{"compound": "cubic SrCaSn intermetallic", "space_group": "#216", "system": "(110) face, 10.9 Å film", "method": "HSEsol", "remark": "doubtful: it includes the strain energy of another functional's geometry", "surface energy γ [J/m^2]": 0.60}
{"compound": "orthorhombic ordered Mg₀.₅Zn₀.₅Se", "space_group": "#26", "system": "(010) face, 21.3 Å film", "method": "r²SCAN", "surface energy γ [J/m^2]": 0.49}